Simulation summary

Cd3Cu2Cl8 [C2/m]; r2SCAN+rVV10; DOS effective mass m*_DOS (holes): 7.6 m0; effective density of states at the valence band edge at 300 K: 5.2e+20 per cm³; valence-band separation Ev1 − Ev2: 0.01 eV
FeCoBrCl4 [C2/m]; r2SCAN+U+rVV10; DOS effective mass m*_DOS (holes): 12 m0; effective density of states at the valence band edge at 300 K: 1e+21 per cm³; energy offset ΔE to the next same-spin valence band: 0.22 eV
ReHg2Br8 [C2/m]; r2SCAN+rVV10; DOS effective mass m*_DOS (holes): 5.3 m0; effective density of states at the valence band edge at 300 K: 3e+20 per cm³; energy offset ΔE to the next same-spin valence band: 0.23 eV
C6H4N3NaO3S [P21/c]; r2SCAN+rVV10; DOS effective mass m*_DOS (holes): 8.0 m0; effective density of states at the valence band edge at 300 K: 5.7e+20 per cm³; valence-band separation Ev1 − Ev2: 0.00 eV
AlFeCa2PO3 [P4/nmm]; HSE06 hybrid DFT; DOS effective mass m*_DOS (holes): 1.2 m0; effective density of states at the valence band edge at 300 K: 3.1e+19 per cm³
AgHgI2 [P-1]; r2SCAN+rVV10; DOS effective mass m*_DOS (holes): 2.0 m0; effective density of states at the valence band edge at 300 K: 7e+19 per cm³; valence-band separation Ev1 − Ev2: 0.14 eV
Ge3Se2I2 [C2/m]; r2SCAN+rVV10; DOS effective mass m*_DOS (holes): 0.38 m0; effective density of states at the valence band edge at 300 K: 5.9e+18 per cm³; valence-band separation Ev1 − Ev2: 0.66 eV
MnPbGe2Cl8 [P-1]; r2SCAN+U+rVV10; DOS effective mass m*_DOS (holes): 4.9 m0; effective density of states at the valence band edge at 300 K: 2.7e+20 per cm³; energy offset ΔE to the next same-spin valence band: 0.14 eV
PbVOBr4 [C2]; r2SCAN+U+rVV10; DOS effective mass m*_DOS (holes): 3.9 m0; effective density of states at the valence band edge at 300 K: 2e+20 per cm³; energy offset ΔE to the next same-spin valence band: 0.37 eV
Hg2WO4 [C2/c]; r2SCAN meta-GGA; DOS effective mass m*_DOS (holes): 1.2 m0; effective density of states at the valence band edge at 300 K: 3.2e+19 per cm³; valence-band separation Ev1 − Ev2: 0.66 eV
ThI2Cl2 [C2/m]; r2SCAN+rVV10; DOS effective mass m*_DOS (holes): 2.8 m0; effective density of states at the valence band edge at 300 K: 1.2e+20 per cm³; valence-band separation Ev1 − Ev2: 0.05 eV
CrLiGeS3 [P21/m]; r2SCAN+rVV10; DOS effective mass m*_DOS (holes): 2.6 m0; effective density of states at the valence band edge at 300 K: 1.1e+20 per cm³; energy offset ΔE to the next same-spin valence band: 0.14 eV
TlTeF5 [Pnma]; r2SCAN+rVV10; DOS effective mass m*_DOS (holes): 2.7 m0; effective density of states at the valence band edge at 300 K: 1.1e+20 per cm³; valence-band separation Ev1 − Ev2: 0.00 eV
AgAsBr4 [C2/c]; r2SCAN+rVV10; DOS effective mass m*_DOS (holes): 1.0 m0; effective density of states at the valence band edge at 300 K: 2.5e+19 per cm³; valence-band separation Ev1 − Ev2: 0.00 eV
NH4MnPO4·H2O [Pnma]; r2SCAN+U+rVV10; DOS effective mass m*_DOS (holes): 11 m0; effective density of states at the valence band edge at 300 K: 8.9e+20 per cm³; energy offset ΔE to the next same-spin valence band: 0.00 eV
Tl2FeCl2F2 [C2/m]; r2SCAN+U+rVV10; DOS effective mass m*_DOS (holes): 22 m0; effective density of states at the valence band edge at 300 K: 2.6e+21 per cm³; energy offset ΔE to the next same-spin valence band: 0.70 eV
ordered Sr0.5Ca0.5Br2 [P2/m]; r2SCAN+rVV10; DOS effective mass m*_DOS (holes): 1.3 m0; effective density of states at the valence band edge at 300 K: 3.7e+19 per cm³; valence-band separation Ev1 − Ev2: 0.33 eV
HfSeS [P21/m]; r2SCAN+rVV10; DOS effective mass m*_DOS (holes): 1.5 m0; effective density of states at the valence band edge at 300 K: 4.5e+19 per cm³; valence-band separation Ev1 − Ev2: 0.00 eV
Sr(OH)Br·4H2O [P-1]; r2SCAN+rVV10; DOS effective mass m*_DOS (holes): 9.9 m0; effective density of states at the valence band edge at 300 K: 7.9e+20 per cm³; valence-band separation Ev1 − Ev2: 0.17 eV
InSe2 [C2/m]; r2SCAN+rVV10; DOS effective mass m*_DOS (holes): 1.4 m0; effective density of states at the valence band edge at 300 K: 4.3e+19 per cm³; valence-band separation Ev1 − Ev2: 0.85 eV
C9H9NNaO7PS [P-1]; r2SCAN+rVV10; DOS effective mass m*_DOS (holes): 5.0 m0; effective density of states at the valence band edge at 300 K: 2.8e+20 per cm³; valence-band separation Ev1 − Ev2: 0.28 eV
MgV2Br6 [C2/m]; r2SCAN+U+rVV10; DOS effective mass m*_DOS (holes): 5.7 m0; effective density of states at the valence band edge at 300 K: 3.4e+20 per cm³; energy offset ΔE to the next same-spin valence band: 0.01 eV
BeHCl [Cmc21]; r2SCAN+rVV10; DOS effective mass m*_DOS (holes): 4.5 m0; effective density of states at the valence band edge at 300 K: 2.4e+20 per cm³; valence-band separation Ev1 − Ev2: 0.00 eV
RhNaBr4 [C2/m]; r2SCAN+rVV10; DOS effective mass m*_DOS (holes): 3.9 m0; effective density of states at the valence band edge at 300 K: 1.9e+20 per cm³; valence-band separation Ev1 − Ev2: 0.37 eV
CrAsS4 [C2/m]; r2SCAN+rVV10; DOS effective mass m*_DOS (holes): 2.0 m0; effective density of states at the valence band edge at 300 K: 7.3e+19 per cm³; energy offset ΔE to the next same-spin valence band: 0.01 eV
CsF·2H2O [Pmc21]; r2SCAN+rVV10; DOS effective mass m*_DOS (holes): 11 m0; effective density of states at the valence band edge at 300 K: 9.3e+20 per cm³; valence-band separation Ev1 − Ev2: 0.00 eV
C6H16Ag2Br4N2 [P21/c]; r2SCAN+rVV10; DOS effective mass m*_DOS (holes): 6.3 m0; effective density of states at the valence band edge at 300 K: 4e+20 per cm³; valence-band separation Ev1 − Ev2: 0.00 eV
SiSe2 [P21/c]; r2SCAN+rVV10; DOS effective mass m*_DOS (holes): 4.0 m0; effective density of states at the valence band edge at 300 K: 2e+20 per cm³; valence-band separation Ev1 − Ev2: 0.00 eV
BaH4P2O4 [Ccce]; r2SCAN+rVV10; DOS effective mass m*_DOS (holes): 3.1 m0; effective density of states at the valence band edge at 300 K: 1.4e+20 per cm³; valence-band separation Ev1 − Ev2: 0.02 eV
PrTeI [Pmmn]; r2SCAN+rVV10; DOS effective mass m*_DOS (holes): 0.67 m0; effective density of states at the valence band edge at 300 K: 1.4e+19 per cm³; valence-band separation Ev1 − Ev2: 0.42 eV
CaAu2GeS4 [I222]; r2SCAN+rVV10; DOS effective mass m*_DOS (holes): 0.66 m0; effective density of states at the valence band edge at 300 K: 1.4e+19 per cm³; valence-band separation Ev1 − Ev2: 0.88 eV
NH4Sn(SO4)F [P21/c]; r2SCAN+rVV10; DOS effective mass m*_DOS (holes): 10 m0; effective density of states at the valence band edge at 300 K: 8e+20 per cm³; valence-band separation Ev1 − Ev2: 0.00 eV